DFT results

SnCl3I⁻(g) → SnCl2I(g) + Cl⁻(g) was studied in ωB97M-V//ωB97X-D3(BJ) (remark: not checked against measurements), where its dissociation energy at 0 K equals 2.52 eV.

The etch step (*Si)SiH3 + *Si-H → *Si-*Si + SiH4(g), where the two that stay were already bonded before the step (SiH4 leaving, with a neighbour's H; once the site has reacted with 2 H2) on Si(100)(2×1)-H, one H atop each dimer atom (surface area of 1.18 nm² per cell) was studied in HSE06-D3(BJ)//r2SCAN+rVV10 (remark: r2SCAN+rVV10 missed its lab check on desorption; a better way to the gas may need less), where its desorption energy of the gaseous product equals 0.25 eV.

the gas-phase dissociative ionization e⁻ + IrCp(CO) → IrCp⁺ + CO + 2 e⁻ was studied in B2GP-PLYP-D3(BJ)//ωB97X-D3(BJ) (remark: not checked against measurements; a ground state's spin is unsure), where its thermochemical threshold energy at 0 K equals 9.44 eV.

Within optB88-vdW//rev-vdW-DF2, H2O(ads) → OH(ads) + H(ads) on the Ir(211) surface (remark: the same calculation in rev-vdW-DF2 missed its lab check) is found to have an activation barrier from the adsorbed reactant of 0.63 eV and an energy of the transition state relative to the gas-phase reactant of -0.07 eV.

Within scalar-relativistic Hartree-Fock, the Zr–Re pair (neutral atoms, isolated) (energies in the center-of-mass system, collision at zero impact parameter, lowest state found) (remark: not checked against measurements; lacks spin-orbit coupling, which matters here) is found to have a distance of closest approach (at 3 eV) of 1.930 Å, a distance of closest approach (at 10 eV) of 1.641 Å, a distance of closest approach (at 30 eV) of 1.410 Å and a distance of closest approach (at 100 eV) of 1.166 Å.

Tricarbonyl(trimethylenemethane)ruthenium adsorbed on a full inhibitor layer of aniline (bound by aniline → C6H6N* + H*; 1.4 per nm²), less one molecule per cell, on dried amorphous SiO2 with 1.4 × 10¹⁴ free OH/cm² and strained, exposed surface Si (A = 1.45 nm² per cell) was studied in transition-state theory on optB88-vdW//r2SCAN+rVV10 (remark: not checked against measurements; one patch of a glass that a learned potential made; the slab has a lower form; with estimated vibrations), where its Arrhenius activation energy of molecular desorption (250 °C) equals 0.73 eV, its log10 of the rate constant of molecular desorption in s⁻¹ (150 °C) equals 8.9, its log10 of the rate constant of molecular desorption in s⁻¹ (250 °C) equals 10.6 and its log10 of the rate constant of molecular desorption in s⁻¹ (350 °C) equals 11.7.

Within ωB97M-V/SMD//B3LYP-D4, the aqueous oxidation of the Si-Si bond of SiH(SiH3)2-SiH3 (a cluster model of silicon) by H2O2 with H3O⁺ (3 further explicit waters, etchant at 1 mol/L, its parts already together, one-step oxidation) (remark: this method missed its lab check) is found to have a Gibbs energy barrier at 25 °C (largest rise from the reactants or any minimum reached first) of 142.5 kJ/mol and a log10 of the Eyring rate per bond in s⁻¹ (25 °C, 1 mol/L of preassociated etchant) of -12.2.

the gas-phase dissociation RuEt(CO)2 → Ru(CO)2 + C2H5 was studied in ωB97M-V//ωB97X-D3(BJ) (remark: not checked against measurements), where its bond dissociation energy at 0 K equals 2.62 eV.

Within DFT (r2SCAN), the 12 O atoms (those within 4 Å of the defect) at interstitial H (charge -1; as H on metal; nearest metals Ga at 1.6 Å, Zn at 2.4 Å, Zn at 2.4 Å, Zn at 2.8 Å and In at 3.0 Å) in a-InGaZnO4 (low density, 5.24 g/cc) (remark: not checked against measurements; a learned potential made the glass; usually not the lowest form at this charge; without the cell's charged background, about 0.2 eV higher per unit of positive charge) is found to have a mean initial-state O 1s binding-energy shift (relative to the same atoms without the defect) of -0.21 eV.

Within RPBE//rev-vdW-DF2, O3* → O2* + O* on Ru(0001) precovered with 9.8 O/nm² (in-plane cell area 1.02 nm²) (remark: no saddle was found on the path) is found to have an energy of the proposed path's top above the separately adsorbed products of 2.01 eV and an energy of the proposed path's top relative to the gas-phase reactant of -1.53 eV.

Within r2SCAN+rVV10, a two-dimensional SnSe monolayer with the SnS-type lattice (biaxial strain: -1%, starting geometry for relaxation: polar) (remark: not checked against measurements) is found to have a shortest Sn-Se distance (Sn with 5 neighbors) of 2.70 Å and a longest Sn-Se distance (Sn with 5 neighbors) of 3.29 Å.

the reaction CN* → C* + N* on Rh(211) was studied in rev-vdW-DF2 (remark: not checked against measurements), where its reaction energy (each species adsorbed separately) equals -0.06 eV.